First-principles data

With AM05, we obtain for Ti3TaMn4 in Pmmm a density of states within about 0.4 eV of the Fermi level of 1.102 states/eV per atom.
Calculations on In₅BP₄Sb₂ in Cm with MGGAC yield a density of states within about 0.4 eV of the Fermi level of 0.065 states/eV per atom.
Calculations on Cu2SnTe3 in Cm (Cm order) with EV93 yield a density of states within about 0.4 eV of the Fermi level of 0.374 states/eV per atom.
Calculations on Ba₃Sc₂Cr₂As₂O₅ in I4/mmm (-1% equibiaxial strain in (100)) with DFT-PBEsol yield a density of states within about 0.4 eV of the Fermi level of 0.286 states/eV per atom, a largest spin moment on one atom of 2.582 μB, an energy relative to the unstrained cell of 1.495 meV/atom and a mean in-plane stress, positive in tension of -1.337 GPa.
Calculations on ordered Zr₀.₂Ti₀.₈Se₂ in P-3m1 (1 GPa) with HSE06+D3(BJ) yield a density of states within about 0.4 eV of the Fermi level of 0.174 states/eV per atom.
With v2-sregTM, we obtain for Ti2RuNi2Si5 in I4mm (I4mm order with 69% unlike pairs) a density of states within about 0.4 eV of the Fermi level of 0.477 states/eV per atom.
Calculations on In₂B₄PSb₅ in P3m1 (-1.5% equibiaxial strain in (0001)) with hybrid DFT (HSE06) yield a density of states within about 0.4 eV of the Fermi level of 0.245 states/eV per atom.
With DFT-PBEsol, we obtain for La₆LuSe₈ in Fm-3m a density of states within about 0.4 eV of the Fermi level of 0.484 states/eV per atom, a shear modulus (Hill average) of 34.81 GPa, a Young's modulus (Hill average) of 88.90 GPa, an elastic constant C11 of 163.8 GPa, an elastic constant C12 of 17.72 GPa and an elastic constant C44 of 20.13 GPa.